mBEEF gives tetragonal InIr4Ca2Ge3 (P-4m2) a DOS within ~0.2 eV of EF of 0.410 states/eV per atom.
HSE06 hybrid DFT predicts that orthorhombic Al4Ni2MoTi (Pmm2) has a DOS within ~0.2 eV of EF of 0.399 states/eV per atom.
DFT (PBEsol) gives monoclinic Zn4Sr3Si2 (C2/m) (+2.25% biaxial strain in the (001) plane) a DOS within ~0.2 eV of EF of 0.446 states/eV per atom, a strain energy Es of 7.492 meV atom⁻¹ and an average in-plane stress (σxx + σyy)/2 (tensile > 0) of 2.317 GPa.
r2SCAN+SOC gives orthorhombic Co2VTa3 (Fmm2) (+1.5% uniaxial strain along [001], other dimensions held) a DOS within ~0.2 eV of EF of 0.915 states/eV per atom.
DFT (PBEsol) gives Fe2CoPt2Ni (P4mm) a DOS within ~0.2 eV of EF of 1.007 states/eV per atom, a degree of spin polarisation around EF of -64.06 %, a Hill shear modulus of 110.3 GPa, a polycrystalline Young's modulus (Hill) of 285.5 GPa, a c11 of 441.6 GPa and a c12 of 94.05 GPa.
DFT (PBEsol) gives trigonal Ni5Rh4Ru (P3m1) a DOS within ~0.2 eV of EF of 1.667 states/eV per atom, a degree of spin polarisation around EF of -35.08 % and a largest local spin magnetic moment μ_spin of 0.784 μ_B.
r2SCAN meta-GGA predicts that orthorhombic RuTa (Cmcm) has a DOS within ~0.2 eV of EF of 0.602 states/eV per atom and an average electron speed at the Fermi level of 4.251 10⁵ m/s.
r2SCAN+SOC gives VHfCN (R3m) a DOS within ~0.2 eV of EF of 0.441 states/eV per atom and an average electron speed at the Fermi level of 4.055 10⁵ m/s.
PBEsol+SOC predicts that tetragonal FeMnNbSc (P4_2/mmc) has a DOS within ~0.2 eV of EF of 0.955 states/eV per atom, a largest local spin magnetic moment μ_spin of 0.378 μ_B and a largest absolute orbital contribution to an atom's magnetic moment of 0.015 μ_B.
DFT (PBEsol) gives tetragonal Ir3HfY2 (P4/mmm) a DOS within ~0.2 eV of EF of 0.440 states/eV per atom.
r2SCAN+SOC predicts that trigonal Bi2MnO6 (P-31m) has a DOS within ~0.2 eV of EF of 0.329 states/eV per atom, a largest local spin magnetic moment μ_spin of 2.945 μ_B and a largest absolute orbital contribution to an atom's magnetic moment of 0.019 μ_B.
HSE06 hybrid DFT predicts that trigonal Ni3Co4Ir (P3m1) has a DOS within ~0.2 eV of EF of 0.347 states/eV per atom, a degree of spin polarisation around EF of -15.01 % and a largest local spin magnetic moment μ_spin of 2.208 μ_B.
SOGGA predicts that tetragonal Ag3AuCa (I4mm) (on the lattice of CaAuCd3) has a DOS within ~0.2 eV of EF of 0.404 states/eV per atom.
r2SCAN meta-GGA predicts that orthorhombic PtIrW2 (Pmmm) has a DOS within ~0.2 eV of EF of 0.528 states/eV per atom, an average electron speed at the Fermi level of 5.097 10⁵ m/s, a Hill shear modulus of 184.7 GPa, a polycrystalline Young's modulus (Hill) of 468.5 GPa, an isotropic Poisson ratio (VRH) of 0.268 and a vL (polycrystal) of 5.308 km s⁻¹.
DFT (PBEsol) gives tetragonal MnV5Si2 (P-4m2) (+1.5% uniaxial strain along [001]) a DOS within ~0.2 eV of EF of 0.703 states/eV per atom, a strain energy Es of 3.342 meV atom⁻¹ and a uniaxial stress (tension positive) of 5.864 GPa.
r2SCAN meta-GGA predicts that hexagonal Sn2In3PtSr3 (P-62m) (-1% uniaxial strain along [0001]) has a DOS within ~0.2 eV of EF of 0.372 states/eV per atom.
HSE06 hybrid DFT gives orthorhombic nickel monosilicide (Pmmn) a DOS within ~0.2 eV of EF of 0.186 states/eV per atom and an average electron speed at the Fermi level of 8.412 10⁵ m/s.
r2SCAN meta-GGA predicts that AuPTe (Cm) (remark: doubtful: it relaxed to a cell whose proportions differ from the given one's by over 8%) has a DOS within ~0.2 eV of EF of 0.234 states/eV per atom and an average electron speed at the Fermi level of 6.452 10⁵ m/s.
r2SCAN meta-GGA predicts that Ti3Co7 (C2/m) has a DOS within ~0.2 eV of EF of 0.886 states/eV per atom.
HSEsol gives tetragonal Cu2Ta (I4/mmm) a DOS within ~0.2 eV of EF of 0.662 states/eV per atom and an average electron speed at the Fermi level of 6.246 10⁵ m/s.
AM05 predicts that tetragonal ZnNiFe2N (P4/mmm) has a DOS within ~0.2 eV of EF of 0.727 states/eV per atom, a degree of spin polarisation around EF of -20.51 % and a largest local spin magnetic moment μ_spin of 1.737 μ_B.
DFT (PBEsol) gives rhombohedral InSc2S (R-3m) (-3% uniaxial strain along [1-100]) a DOS within ~0.2 eV of EF of 0.496 states/eV per atom, an average electron speed at the Fermi level of 4.053 10⁵ m/s, a strain energy Es of 5.729 meV atom⁻¹ and a uniaxial stress (tension positive) of -3.060 GPa.
optPBE-vdW predicts that tetragonal AgPd2Sb (P4/mmm) has a DOS within ~0.2 eV of EF of 0.393 states/eV per atom and an average electron speed at the Fermi level of 6.637 10⁵ m/s.
r2SCAN meta-GGA gives monoclinic AgPd5 (C2/m) (+2% biaxial strain in the (001) plane, other dimensions held) a DOS within ~0.2 eV of EF of 1.675 states/eV per atom and an average in-plane stress (σxx + σyy)/2 (tensile > 0) of 6.589 GPa.